Calculated properties

When VCrC (space group P3m1) is calculated with MACE-MPA-0 (machine-learned potential), the bulk modulus K is 274 GPa. When NbMo (space group Amm2) is calculated with SevenNet-0 (machine-learned potential), the bulk modulus K is 219 GPa. We ran PBEsol on CaAl₂As₂ (space group R3̄m) and found that its bulk modulus K is 62 GPa. When Mg₆ZnAl (space group Pm3̄) is calculated with PBEsol, the bulk modulus K is 44 GPa. We ran PBEsol on HgGePAs (space group I2₁2₁2₁) and found that its bulk modulus K is 67 GPa. We ran PBEsol on Ti2InS (space group R3m) and found that its bulk modulus K is 111 GPa. When AuAlSe₂ (space group P4₂/m) is calculated with LDA, the bulk modulus K is 21 GPa. We ran PBEsol on SrVO₂ (space group C2/m) and found that its bulk modulus K is 142 GPa. When SrMg2In (space group F-43m) is calculated with HISS, the bulk modulus K is 33 GPa. We ran MACE-MPA-0 (machine-learned potential) on Nb₂Fe₃Sn₂ (space group R3m) and found that its bulk modulus K is 196 GPa. We ran PBEsol on Hf3AgCu2 (space group P4/mmm) and found that its bulk modulus K is 136 GPa. We ran HSE06 on TaNb₆Pd (space group Pm3̄) and found that its bulk modulus K is 195 GPa. When Sr3Sc2Ag2O5Se2 (space group I4/mmm) is calculated with MACE-MPA-0 (machine-learned potential), the bulk modulus K is 78 GPa. We ran r2SCAN on BaCa₈As₅P (space group P1) and found that its bulk modulus K is 40 GPa. When Hf₃TaN (space group Pm3̄m) is calculated with PBEsol, the bulk modulus K is 181 GPa. When Pt₃In₄ (space group Cmmm) is calculated with PBEsol, the bulk modulus K is 135 GPa.